DFT results

* Mo1 O4 Sn1 in Cmmm, No. 65: r²SCAN site moments (Mo) 1.16 μB
* Ba2 Cu3 F12 Rh1 in R$\bar{3}$m, No. 166: r²SCAN+U site moments (Cu) 0.53 μB